{"compound": "gas-phase dissociative ionization e⁻ + BMe2(SiCl3) → BMe2⁺ + SiCl3 + 2 e⁻", "method": "PBE0-D3(BJ)//ωB97X-D3(BJ)", "remark": "not checked against measurements", "thermochemical threshold at 0 K [eV]": 9.77}
{"compound": "dissociative electron ionisation of an isolated OsOCl₃ molecule giving neutral OsOCl₂, Cl⁺ and 2 outgoing electrons", "method": "ωB97M-V//ωB97X-D3(BJ)", "remark": "not checked against measurements", "thermochemical threshold at 0 K [eV]": 15.46}
{"compound": "gas-phase dissociative ionization e⁻ + SiF4(NMe3) → SiF4 + NMe3⁺ + 2 e⁻", "method": "B2GP-PLYP-D3(BJ)//ωB97X-D3(BJ)", "remark": "not checked against measurements", "thermochemical threshold at 0 K [eV]": 8.19}
{"compound": "the gas-phase dissociative electron attachment e⁻ + HfCp(OMe) → Hf(OMe) + Cp⁻", "method": "r2SCAN-D4//ωB97X-D3(BJ)", "remark": "not checked against measurements", "thermochemical threshold at 0 K [eV]": 2.60}
{"compound": "dissociative ionization of gas-phase AsHCl₂ by electron impact to give AsCl₂⁺ + H + 2e⁻", "method": "r2SCAN-D4//ωB97X-D3(BJ)", "remark": "not checked against measurements", "thermochemical threshold at 0 K [eV]": 11.32}
{"compound": "gas-phase dissociative electron attachment e⁻ + BH(NEt2) → BH + NEt2⁻", "method": "ωB97M-V//ωB97X-D3(BJ)", "remark": "not checked against measurements", "thermochemical threshold at 0 K [eV]": 3.85}
{"compound": "the gas-phase dissociative ionization e⁻ + SiMe2(OSiMe3) → SiMe(OSiMe3) + CH3⁺ + 2 e⁻", "method": "CCSD(T)//ωB97X-D3(BJ)", "remark": "not checked against measurements", "thermochemical threshold at 0 K [eV]": 12.08}
{"compound": "the gas-phase dissociative electron attachment e⁻ + PH2(OMe) → PH2⁻ + OCH3", "method": "B2GP-PLYP-D3(BJ)//ωB97X-D3(BJ)", "remark": "not checked against measurements", "thermochemical threshold at 0 K [eV]": 2.22}
{"compound": "gas-phase ion-pair formation e⁻ + AsMe → As⁻ + CH3⁺ + e⁻", "method": "ωB97M-V//ωB97X-D3(BJ)", "remark": "not checked against measurements", "thermochemical threshold at 0 K [eV]": 11.34}
{"compound": "MoO(OH)₂⁻ + O dissociation channel of electron attachment to an isolated MoO₂(OH)₂ molecule", "method": "B2GP-PLYP-D3(BJ)//ωB97X-D3(BJ)", "remark": "not checked against measurements", "thermochemical threshold at 0 K [eV]": 5.55}
{"compound": "dissociative electron ionisation of an isolated CoCl₃ molecule giving neutral CoCl₂, Cl⁺ and 2 outgoing electrons", "method": "B2GP-PLYP-D3(BJ)//ωB97X-D3(BJ)", "remark": "not checked against measurements", "thermochemical threshold at 0 K [eV]": 14.53}
{"compound": "gas-phase ion-pair formation e⁻ + Mo(NMe2)3 → Mo(NMe2)2⁺ + NMe2⁻ + e⁻", "method": "r2SCAN-D4//ωB97X-D3(BJ)", "remark": "not checked against measurements", "thermochemical threshold at 0 K [eV]": 8.25}
{"compound": "the gas-phase dissociative electron attachment e⁻ + BH2(NEt2) → BH2 + NEt2⁻", "method": "PBE0-D3(BJ)//ωB97X-D3(BJ)", "remark": "not checked against measurements", "thermochemical threshold at 0 K [eV]": 4.87}
{"compound": "gas-phase dissociative ionization e⁻ + Ga(NEt2) → Ga⁺ + NEt2 + 2 e⁻", "method": "B2GP-PLYP-D3(BJ)//ωB97X-D3(BJ)", "remark": "not checked against measurements", "thermochemical threshold at 0 K [eV]": 9.14}
{"compound": "dissociative electron ionisation of an isolated RuF₃(NH₂) molecule giving neutral RuF₂(NH₂), F⁺ and 2 outgoing electrons", "method": "PBE0-D3(BJ)//ωB97X-D3(BJ)", "remark": "not checked against measurements; a ground state's spin is unsure", "thermochemical threshold at 0 K [eV]": 21.01}
{"compound": "gas-phase dissociative electron attachment e⁻ + Mg(OH)(OEt) → Mg(OEt) + OH⁻", "method": "B2GP-PLYP-D3(BJ)//ωB97X-D3(BJ)", "remark": "not checked against measurements", "thermochemical threshold at 0 K [eV]": 2.86}
{"compound": "gas-phase dissociative ionization e⁻ + dmbd → CH3C(CH2)CCH2⁺ + CH3 + 2 e⁻", "system": "parent molecule: 2,3-dimethyl-1,3-butadiene", "method": "PBE0-D3(BJ)//ωB97X-D3(BJ)", "thermochemical threshold at 0 K [eV]": 11.06}
{"compound": "gas-phase dissociative ionization e⁻ + Ru(EtCp)Et(CO)2 → Ru(EtCp)(CO)2 + C2H5⁺ + 2 e⁻", "method": "ωB97M-V//ωB97X-D3(BJ)", "remark": "not checked against measurements", "thermochemical threshold at 0 K [eV]": 10.19}
{"compound": "neutral loss of CO on electron ionization of gaseous Pd(CO)₂ (products: Pd(CO)⁺ + CO + 2 e⁻)", "method": "B2GP-PLYP-D3(BJ)//ωB97X-D3(BJ)", "remark": "not checked against measurements", "thermochemical threshold at 0 K [eV]": 10.21}
{"compound": "gas-phase dissociative electron attachment e⁻ + SiH(OEt) → SiH + OEt⁻", "method": "CCSD(T)//ωB97X-D3(BJ)", "remark": "not checked against measurements", "thermochemical threshold at 0 K [eV]": 3.03}
{"compound": "gas-phase ion-pair formation e⁻ + SnMe2(CF3) → SnMe(CF3)⁻ + CH3⁺ + e⁻", "method": "PBE0-D3(BJ)//ωB97X-D3(BJ)", "remark": "not checked against measurements", "thermochemical threshold at 0 K [eV]": 10.14}
{"compound": "gas-phase dissociative electron attachment e⁻ + LaEtCl2 → LaEtCl⁻ (rearranged) + Cl", "method": "PBE0-D3(BJ)//ωB97X-D3(BJ)", "remark": "not checked against measurements", "thermochemical threshold at 0 K [eV]": 4.52}
{"compound": "dissociative ionization of gas-phase SbI₃ by electron impact to give SbI₂⁺ + I + 2e⁻", "method": "PBE0-D3(BJ)//ωB97X-D3(BJ)", "remark": "not checked against measurements", "thermochemical threshold at 0 K [eV]": 9.88}
{"compound": "the gas-phase dissociative electron attachment e⁻ + Cu(OH)(dmap) → Cu(OH) + dmap⁻", "system": "dmap: 1-dimethylamino-2-propoxo", "method": "PBE0-D3(BJ)//ωB97X-D3(BJ)", "remark": "not checked against measurements", "thermochemical threshold at 0 K [eV]": 1.61}